Calculated properties

Formula, Space group, Case, Theory, Remark, Result
Pca2₁ Hf0.5Zr0.5O2 with Mg on 6.25% and Nb on 12.5% of the cation sites, -, "at zero stress, one Hf13Zr13Nb4Mg2O64 SQS realization, spatially uniform switching, roles of polar and spacer layers exchanged", HSE06 on r²SCAN+rVV10 geometries, not checked against measurements, ferroelectric switching energy barrier 35.9 meV per formula unit
dissociation of adsorbed AlBr2 into adsorbed AlBr and Br on Mo(110), -, -, rev-vdW-DF2, this method puts whole depositions too far uphill, "reaction energy relative to isolated adsorbed species, without coadsorbate interactions -0.80 eV"
cubic Y2O3, -, "Fe(Y), substitutional site 8a, coordination number 6 with O ligands, mean bond length at the site 2.28 Å", DD-RSH-CAM, this method missed its lab check on levels, "ZPL position for hole capture by a center of charge -1 4.65 eV; E_rel (h⁺ capture at q = -1) 1.45 eV; avg. phonon energy (h⁺ capture at q = -1) 57 meV; S (Huang–Rhys, lower bound) for h⁺ capture at q = -1 25.5; classical hole capture barrier (q = -1) 1.76 eV; free-to-bound emission peak (radiative hole capture, initial q = -1) 3.20 eV"
α-cristobalite SiO2(101) with 4.9 single silanols per nm², -, "In atom (in CH2In; bonded to C, and to 2 O of the surface) of the adsorbed product of the step O-InMe2* → O-In(CH2)* + CH4 (earlier: InMe3 binds at O-H and loses Me as CH4), coverage 0.61 per nm²", PBEsol ΔSCF on r²SCAN+rVV10 geometries, not checked against measurements; the product may have lower forms, In 3d5/2 binding energy shift relative to In bonded to 3 C in gas-phase trimethylindium 0.39 eV
4H-SiC, P63mc, "F on C's site next to Si on C's site, 4H polytype, charge 0, spin 1/2, on the quasi-cubic site of C and the quasi-cubic site of C, about C1 symmetry, nucleus: Si with 3 C at 1.86 to 1.88 Å, with the most spin", HSE, -, Voronoi spin population of the atom 0.414 electrons; Ns↑ − Ns↓ in the atom's PAW sphere 0.047 electrons; p-orbital spin population in the atom's PAW sphere 0.168 electrons; d-orbital spin population in the atom's PAW sphere 0.004 electrons
amorphous GeO2 network, -, "one NH3 molecule, at one cell's bottleneck, in a ring of 11 Ge and 11 O atoms, centred 2.21 Å from the nearest atom of the undisturbed glass, closest contact H to O 1.84 Å", rev-vdW-DF2 on r²SCAN+rVV10 geometries, not checked against measurements; a learned potential made the glass; a lower path may be missing, "permeation barrier (highest point on the lowest-barrier path through the glass, relative to the free gas) 0.32 eV; percolation barrier for diffusion through the glass, measured from the deepest site 1.42 eV"
non-crystalline In-Ga oxide of metal composition In:Ga = 3:1, -, "O atom (bonded to 4 In; 3.86 Å from the defect) at an O vacancy (charge +2; the missing O was bonded to 4 In; nearest metals In at 2.2 Å, In at 2.4 Å, In at 2.7 Å, In at 2.7 Å and In at 3.3 Å)", HSE06 on r²SCAN geometries, such values missed their lab check; a learned potential made the glass; includes a lasting rearrangement of the glass, ¹⁷O quadrupole coupling constant (C_Q) 3.10 MHz
one adsorbed V atom on the bare (100) surface of TiN, -, -, r²SCAN+rVV10, the program warned about an electronic state, d_min(adatom–N) at the lowest-energy adsorption site 1.92 Å; height above the topmost atom of the clean surface at the most stable adsorption site 1.86 Å; net Bader charge at the lowest-energy adsorption site 0.16 e; adatom spin moment magnitude (Hirshfeld) at the preferred adsorption site 2.92 μB
gas-phase ligand-exchange TS for SiH2F2 + BH3 → SiH3F + BH2F, -, singlet PES, ωB97X-D3(BJ), -, Si-F distance (breaking bond) 1.79 Å; Si-F Mayer bond order (breaking bond) 0.63; B-H distance (breaking bond) 1.27 Å; B-H Mayer bond order (breaking bond) 0.61; forming Si–H bond length 1.76 Å; Mayer bond order of the forming Si-H bond 0.37
amorphous In-Ga-Zn oxide (In:Ga:Zn = 2:3:1), -, "O atom (neighbours Zn at 1.95 Å (which has 5 O), In at 2.10 Å (6 O), In at 2.22 Å (5 O), In at 2.35 Å (6 O); 2.48 Å from the defect) at interstitial H (charge -1; as H on metal; nearest metals In at 1.9 Å, In at 2.0 Å, Ga at 3.0 Å, Ga at 3.2 Å and In at 3.4 Å)", LAK on r²SCAN geometries, such values missed their lab check; a learned potential made the glass; the structure isn't a minimum in HSE06; usually not the lowest form at this charge, ¹⁷O quadrupole coupling constant (C_Q) -1.35 MHz; asymmetry ηQ of the quadrupole coupling tensor 0.30
shorted metal-ferroelectric-metal structure of Pca2_1 Hf0.5Zr0.5O2(001) with N-terminated TiN(111) as top and bottom electrodes, -, "monodomain ordered-alloy film 8 cation layers thick, rock-salt TiN strained into registry with it, atomically sharp interfaces, cubic fluorite taken as zero polarization, O added to the top interface at 1/2 per outermost cation, Pup state (toward the top electrode)", LDA on r²SCAN+rVV10 geometries, the same calculation in HSE06 missed its lab check; an electrode reconstructed, n-type SBH (polarization away from the interface) 1.95 eV; electron Schottky barrier height with polarization pointing toward the interface 2.32 eV; p-type SBH (polarization away from the interface) 2.04 eV; p-type SBH (polarization into the interface) 1.66 eV
Al(CH3CH(CH2)CH3)2(dmap) adsorbed on Al-terminated NiAl(100), -, dmap: 1-dimethylamino-2-propoxide, detailed balance with unit sticking on r²SCAN+rVV10//rev-vdW-DF2, the same calculation in rev-vdW-DF2 missed its lab check on binding energies, common logarithm of the desorption rate coefficient k_des in s⁻¹ at 200 °C -9.4; common logarithm of the desorption rate coefficient k_des in s⁻¹ at 300 °C -4.3; common logarithm of the desorption rate coefficient k_des in s⁻¹ at 400 °C -0.8
amorphous oxide with a metal composition of In:Ga:Zn = 2:1:3, -, "O atom (bonded to 1 In and 2 Zn; 3.70 Å from the defect) at an O vacancy (charge +2; the missing O was bonded to 1 In and 3 Zn; nearest metals Zn at 1.9 Å, Zn at 2.1 Å, In at 2.5 Å, Zn at 2.6 Å and Zn at 3.1 Å)", HSE06 on r²SCAN geometries, such values missed their lab check; a learned potential made the glass, ¹⁷O quadrupole coupling constant (C_Q) -3.23 MHz
[Ce(H3SiO4)2(OH)(H2O)4] in water, -, "capped trigonal prismatic, doublet, ligand bound by 2 O, protonated at O ×6; ligand, in any protonation state: silicate", B3LYP-D4/C-PCM with 12 explicit outer waters, -, average distance between Ce and the ligand's coordinating O 2.385 Å; average Ce–O(hydroxide) bond length 2.371 Å; d_avg(Ce–OH₂) 2.645 Å; no. of H-bonds donated to outer H₂O 9; number of solute–outer water hydrogen bonds with the solute as acceptor 7
intermediate in the aqueous cleavage of the B-O bond of B(OH)2-OSi(OH)3 (a cluster model of borosilicate glass) by HF2⁻, -, "1 further explicit water, etchant at 1 mol/L, associative path; at this point: adduct", B3LYP-D4/C-PCM, -, d(B–O) for the bond to the leaving group 1.446 Å; new B–F bond length 1.434 Å; angle subtended at the central atom by the added group and the leaving group 108 deg
N2H4* → NH2NH* + H* on Ru(0001) precovered with 5.9 C2H5/nm², -, 1.02 nm² cell, harmonic transition-state theory on RPBE//rev-vdW-DF2, -, "log10(k_rev/s⁻¹) at 300 °C, per site at unit coverages 1.3"